Computed values

* hexagonal La2O3 (space group P-3m1), Al on La's site next to interstitial H, charge +1, C1 but nearly Cs symmetry: RPBE at r2SCAN's lattice H-O bond distance at the defect site 0.985 Å, H···O distance from the defect H atom to the nearest acceptor it points toward 1.975 Å, ⟨d(Al–O)⟩ over 4 O neighbors of the defect Al 1.808 Å
* h-boron nitride, defect pair of substitutional aluminum on the boron site and the nitrogen vacancy, at the measured lattice, charge 0, spin 1/2, about C2 symmetry, nucleus: Al with 2 N at 1.79 Å, part of the defect, 2.19 Å from the atom with the most spin: PBEsol on HSE06 geometries ²⁷Al nuclear quadrupole coupling constant (NQCC) 32.2 MHz, Voronoi spin population of the atom 0.136 electrons
* zinc-blende InP (space group F-43m), C on P's site next to P on In's site, charge +1, C3v symmetry, local vibrational mode: the 8th highest of 8 found about its light atoms, 2-fold degenerate, in a phonon gap: DFT-r2SCAN (remark: its lab check passed, but had no case like this; further local modes may be missing) harmonic isotopic shift Δν relative to ¹²C on ¹³C labeling of the defect's C atom -0.2 cm-1
* am-In<sub>2</sub>O<sub>3</sub>, In atom (bonded to 6 O; 3.79 Å from the defect) at an O vacancy holding one H (charge +1; as H on metal; the missing O was bonded to 4 In; nearest metals In at 2.1 Å, In at 2.1 Å, In at 2.4 Å, In at 2.5 Å and In at 3.5 Å): DFT-r2SCAN (remark: not checked against measurements; a learned potential made the glass; without the cell's charged background, about 0.2 eV higher per unit of positive charge; with the core hole its sign may differ) In 1s binding energy shift without final-state effects, relative to the In average in the defect-free film 0.09 eV, initial-state In 1s core-level shift (CLS) from the same atom's binding energy in the pristine structure 0.02 eV
* α-quartz SiO<sub>2</sub>(10-10), vicinal silanol density 7.6 nm⁻², band of the bend of OH bonded to Si (mixed with the Si-O stretch of OH bonded to Si; the higher in wavenumber of 2 such; one mode per cell) at the reacting site after the step O-H* + HfCl4 → O-HfCl3* + HCl, 1.3 nm² per periodic cell: r2SCAN+rVV10 (remark: not checked against measurements; the product may have lower forms) out-of-plane IR intensity per cell 6.6 km/mol
* t-HfO<sub>2</sub> (001) slab in vacuum (P42/nmc, 6 cation layers), reference cell for hkl: 3.6 × 3.6 × 5.2 Å, adsorbate loading per face: 2 H<sub>2</sub>O per 25 Å²: LDA on r2SCAN+rVV10 geometries (remark: not checked against measurements; the film left that phase as it relaxed, and what it became depends on the search) surface excess energy per unit area relative to the parent crystal and gaseous H<sub>2</sub>O at 0 K, averaged over both sides -0.867 J m-2, excess energy over the bulk monoclinic (P21/c) polymorph and free H<sub>2</sub>O molecules at 0 K -114.7 meV per cation
* tetragonal (P42/nmc) ZrO2 with Ge on 6.25% of the cation sites and Ti on 6.25% of the cation sites, stress-free, one quasi-random Zr28Ge2Ti2O64 cell: DFT-HSE06 (remark: not checked against measurements; the tetragonal cell is distorted, and is tetragonal only on average) theoretical VBM–CBM gap (counting any defect levels) 4.80 eV
* niobium disilicide (NbSi<sub>2</sub>) (space group P6<sub>2</sub>22, hexagonal), unsupported Ø 0.48 nm nanowire with [0001] axial orientation, made, wire stoichiometry Nb<sub>3</sub>Si<sub>5</sub>, 8 atoms in the 1D unit cell, temperature 300 K, axial current flow: RPBE on rescaled r2SCAN geometries (remark: not checked against measurements; partly reconstructed from the ideal cut; very sensitive to the Fermi level) ballistic conductance at -0.2 eV relative to the Fermi level 0.870 G₀, ballistic conductance at -0.1 eV relative to the Fermi level 0.996 G₀, ballistic conductance at +0.1 eV relative to the Fermi level 1.65 G₀, ballistic conductance at +0.2 eV relative to the Fermi level 2.81 G₀